Nb2V3Si (space group P63/mmc) / DFT (r2SCAN) / resistivity at 300 K of a square wire 8 nm wide in r2SCAN 48.0 μΩ cm
ZrScN2 (space group P4/mmm, tetragonal) / DFT (r2SCAN) / resistivity at 300 K of a square wire 8 nm wide in r2SCAN 19.8 μΩ cm
ordered Hf0.5Ti1.5B2C (space group R3m, rhombohedral) / DFT (r2SCAN) / resistivity at 300 K of a square wire 8 nm wide in r2SCAN 35.5 μΩ cm
Ir2ScLu (space group Fm-3m, cubic) / DFT (r2SCAN) / resistivity at 300 K of a square wire 8 nm wide in r2SCAN 20.5 μΩ cm
Os2RuHf3 (space group P-3m1, trigonal) / DFT (r2SCAN) / resistivity at 300 K of a square wire 8 nm wide in r2SCAN 36.2 μΩ cm
Li2BC5 (space group Cmcm) / DFT (r2SCAN) / resistivity at 300 K of a square wire 8 nm wide in r2SCAN 18.0 μΩ cm
Al4Be16Rh3Ru (space group P-43m, cubic) / DFT (r2SCAN) / resistivity at 300 K of a square wire 8 nm wide in r2SCAN 50.7 μΩ cm
niobium diboride (space group I41/amd, tetragonal) / DFT (r2SCAN) / resistivity at 300 K of a square wire 8 nm wide in r2SCAN 16.4 μΩ cm
Ca2Cu3Zn8Al6 (space group R-3m) / DFT (r2SCAN) / resistivity at 300 K of a square wire 8 nm wide in r2SCAN 36.2 μΩ cm
GaCaN (space group P4/nmm, tetragonal) / DFT (r2SCAN) / resistivity at 300 K of a square wire 8 nm wide in r2SCAN 21.1 μΩ cm
PdGaO2 (space group R-3m) / DFT (r2SCAN) / resistivity at 300 K of a square wire 8 nm wide in r2SCAN 12.9 μΩ cm
ScHfOsIr (space group F-43m) / DFT (r2SCAN) / resistivity at 300 K of a square wire 8 nm wide in r2SCAN 47.7 μΩ cm
Nb2Ta9HfC6 (space group P31m, trigonal) / DFT (r2SCAN) / resistivity at 300 K of a square wire 8 nm wide in r2SCAN 59.1 μΩ cm
TaTi4N5 (space group I4/m, tetragonal) / DFT (r2SCAN) / resistivity at 300 K of a square wire 8 nm wide in r2SCAN 24.3 μΩ cm
PtLaSi2 (space group Cmcm, orthorhombic) / DFT (r2SCAN) / resistivity at 300 K of a square wire 8 nm wide in r2SCAN 31.2 μΩ cm
Ti2InB2 (space group P-6m2) / DFT (r2SCAN) / resistivity at 300 K of a square wire 8 nm wide in r2SCAN 23.6 μΩ cm